Calculated properties

formula & space group & case & theory & remark & result \\
\hline
La3Ir2PtSn3 & P31m & In substituting for Sn, 1 in 9 & optPBE-vdW & doubtful: it includes the strain energy of another functional's geometry & substitutional energy 0.33 eV \\
W3MoSe2Te6 & P3m1 & neutral He interstitial, 36-atom cell & HSE & - & calculated largest E$_g$ near the Fermi energy 0.716 eV; calculated gap between the highest occupied and lowest unoccupied levels 0.716 eV \\
Sc3Ru2Ir & P-3m1 & (10-10) surface, 3.9 Å film & vdW-DF & - & D(E) averaged from about 0.2 eV below to about 0.2 eV above E$_F$ 0.737 states/eV per atom \\
Au8InSn2 & C2/m & (001) surface, 6.4 Å film & GGA-PBEsol & - & D(E) averaged from about 0.2 eV below to about 0.2 eV above E$_F$ 0.383 states/eV per atom \\
rhombohedral CaLa$_2$SnO$_6$ & R-3, #148 & - & HSE & - & calculated largest E$_g$ near the Fermi energy 5.762 eV; calculated gap between the highest occupied and lowest unoccupied levels 5.762 eV \\
orthorhombic Y$_2$Se$_2$Te & Immm, #71 & - & PET-OMAD-S (machine-learned potential) & - & Voigt–Reuss–Hill shear modulus 23.34 GPa; VRH-averaged elastic modulus E 58.77 GPa; isotropic Poisson ratio (VRH) 0.259; polycrystalline longitudinal sound velocity 3.784 km s⁻¹; v$_t$ (polycrystal) 2.158 km s⁻¹; elastic-constant Debye temperature T$_D$ 228.0 K \\
orthorhombic Cd$_4$Zn$_3$S$_7$ & Imm2, #44 & - & DFT-LDA & doubtful: it includes the strain energy of another functional's geometry & ΔE$_f$ -0.74 eV/atom \\
tetragonal silicon disulfide & I-42d, #122 & Pb atom occupying a Si lattice site, doped with 12.5% lead & HSE & - & calculated largest E$_g$ near the Fermi energy 2.676 eV; calculated gap between the highest occupied and lowest unoccupied levels 2.676 eV \\
tetragonal FeCoPd$_2$(100) slab & I4/mmm, #139 & 5.6 Å thick & GGA-PBEsol & - & E$_{vac}$ − E$_F$ 4.76 eV \\
fergusonite gadolinium tantalate & C2/c, #15 & Hf atom occupying a Gd lattice site, 1 out of 4 & HSE & - & calculated largest E$_g$ near the Fermi energy 4.463 eV; calculated gap between the highest occupied and lowest unoccupied levels 0.544 eV; net spin magnetic moment per cell 20 μB; largest atomic spin magnetic moment 6.933 μB \\
ZnAl3 & P4/mmm & (110) surface, 10.0 Å film & HSE & - & calculated energy gap 0.00 eV \\
Mg2SiO4 & Fd-3m & Bi substituting for Mg, 6.25% Bi & MS1 & - & net spin magnetic moment per cell 0.998 μB; largest atomic spin magnetic moment 0.278 μB \\
orthorhombic Cd$_4$HgSSe$_4$(100) slab & Imm2, #44 & 6.4 Å thick & r²SCAN & - & ionization potential (IP) 5.78 eV \\
YSc4InN6 & Pm & neutral N vacancy (next to 1 In and 5 Sc), 24-atom cell, from the pure elements & LAK & doubtful: it includes the strain energy of another functional's geometry & defect formation enthalpy ΔH$_f$ 3.58 eV \\
monoclinic Ba$_2$Sr$_2$PbGeS$_8$ & Pm, #6 & - & GGA-PBEsol & - & calculated energy gap 1.20 eV \\
triclinic CsHIF$_7$ & P-1, #2 & - & DFT-LDA & - & calculated largest E$_g$ near the Fermi energy 4.818 eV; calculated gap between the highest occupied and lowest unoccupied levels 4.818 eV \\
trigonal Tl$_6$AsPO$_8$ & P3, #143 & - & GGA-PBEsol & - & cell volume per atom 20.0 Å3/atom \\
hexagonal CaCuP & P6$_3$/mmc, #194 & Ge atom occupying a P lattice site, doped with 12.5% germanium & DFT-LDA & doubtful: the average over energy may be far from the value at the Fermi level itself, and can even change the other way & D(E) averaged from about 0.4 eV below to about 0.4 eV above E$_F$ 0.156 states/eV per atom \\
orthorhombic Cu$_2$SiS$_3$ & Imm2, #44 & - & HSE & - & ΔE$_f$ -0.57 eV/atom \\
trigonal KRhTe$_2$(10-10) slab & P-3m1, #164 & 10.6 Å thick & HSE03+SOC & - & ionization potential (IP) 4.02 eV \\
LiScSi2O6 & C2/c & (001) surface, 10.1 Å film & HSE & - & ionization potential (IP) 6.91 eV \\
monoclinic InGa$_2$P$_2$Sb & Cm, #8 & - & SCAN+rVV10 & doubtful: it includes the strain energy of another functional's geometry & ΔE$_f$ -0.27 eV/atom \\
orthorhombic HgZn$_2$S$_3$(100) slab & Imm2, #44 & 3.9 Å thick & DFT-LDA & - & electron affinity 3.98 eV \\
rhombohedral CdIn$_2$SnO$_6$ & R3, #146 & - & r²SCAN & - & unit-cell edge length a 5.515 Å; c-axis length 14.62 Å \\
monoclinic FeAuSb$_4$ & P2$_1$/c, #14 & Pd atom occupying an Au lattice site, 1 out of 4 & HSE & - & D(E) averaged from about 0.4 eV below to about 0.4 eV above E$_F$ 0.277 states/eV per atom \\
orthorhombic Zr$_3$AlS & Cmcm, #63 & neutral S-on-Al antisite defect, 30-atom host supercell & TASK & - & D(E) averaged from about 0.4 eV below to about 0.4 eV above E$_F$ 0.495 states/eV per atom \\
tetragonal Cd$_2$OTe & I-42d, #122 & neutral missing Cd atom, relative to the pure elements, supercell of 32 atoms & r²SCAN & - & defect formation enthalpy ΔH$_f$ 2.17 eV \\
trigonal Ca$_2$TeCl$_2$ & P-3m1, #164 & - & vdW-DF3-opt2 & - & lowest q = 0 optical phonon frequency ν$_{opt}$ (minus sign if imaginary) 110.4 cm⁻¹ \\
monoclinic Ag$_2$In$_2$SSe$_3$ & C2, #5 & - & optB86b-vdW & - & calculated gap between the highest occupied and lowest unoccupied levels 0.043 eV \\
cubic Sc$_3$Ga & Pm-3m, #221 & neutral C interstitial, 32-atom host supercell, Sc-rich regime & HSE & doubtful: it includes the strain energy of another functional's geometry & defect formation enthalpy ΔH$_f$ -2.86 eV \\
monoclinic Ga$_2$SSe$_2$(010) slab & Cm, #8 & 11.3 Å thick & GGA-PBEsol & - & surface energy σ 0.34 J m-2 \\
monoclinic Sr$_3$CaHf$_4$O$_{12}$ & Pm, #6 & Ti atom occupying a Hf lattice site (site 2 of 2), 1 out of 8 & GGA-PBEsol & - & substitutional energy 1.12 eV \\